[DFT (PBE)] Sr2MgB2O6 (C2/m, no. 12): minimum interatomic distance = 1.380 angstrom
[DFT (PBEsol)] Al2B3N5 (C2, no. 5): minimum interatomic distance = 1.579 angstrom
[DFT (PBEsol)] PtNi2 (P2/m, no. 10): minimum interatomic distance = 2.506 angstrom
[DFT (r2SCAN)] Mg2Cd2HgTeSe4(100) surface (C2, no. 5), film 14.5 angstroms in thickness (remark: doubtful: the cells may differ in a second way, such as a distortion that only some of them made, so their differences needn't come from the stated change): minimum interatomic distance = 2.414 angstrom
[DFT (PBEsol)] barium pernitride (BaN2) (C2/c, no. 15): minimum interatomic distance = 1.220 angstrom
[DFT (PBE)] Zn3SSeTe (Cm, no. 8): minimum interatomic distance = 2.361 angstrom
[DFT (PBE)] khatyrkite (Al2Cu), (100) slab, film 15.2 angstroms in thickness (remark: doubtful: the k-mesh, or the interpolation on it, may be too coarse): minimum interatomic distance = 2.420 angstrom
[DFT (PBE)] Y2Sc3N5 (C2/m, no. 12): minimum interatomic distance = 2.203 angstrom
[DFT (PBE)] VMoNi4 (C2/m, no. 12): minimum interatomic distance = 2.530 angstrom
[DFT (PBEsol)] ZrTiO4 (P21/m): minimum interatomic distance = 1.739 angstrom
[DFT (PBEsol)] BiSbSeTe2 (Cm, no. 8): minimum interatomic distance = 2.866 angstrom
[DFT (r2SCAN)] monoclinic trinickel tetraselenide: minimum interatomic distance = 2.383 angstrom